Simulation summary

pristine (-111) facet of m-ZrO2, C atom (bonded to O and Co, and to O of the surface) of intact adsorbed CoCp(CO)2, θ = 0.75 nm⁻² by r2SCAN+rVV10 => C–O bond length 1.29 Å, C–Co bond length 1.85 Å, d(C–O_surf) 1.34 Å, height above the topmost non-hydrogen atom of the adsorbate-free surface 1.1 Å